First-principles data

Formula, System, Theory, Remark, ⁶⁷Zn quadrupole coupling C_Q (eQV_zz/h) [MHz]
amorphous InGaZnO₄ cooled from the melt at 3 K/ps, "Zn atom (bonded to 4 O; 2.86 Å from the defect) at an O vacancy holding one H (charge +1; as H on metal; the missing O was bonded to 3 In; nearest metals In at 2.1 Å, In at 2.1 Å, In at 2.2 Å, Zn at 2.9 Å and Ga at 3.4 Å)", HSE06 on r2SCAN geometries, such values missed their lab check; a learned potential made the glass, 21.6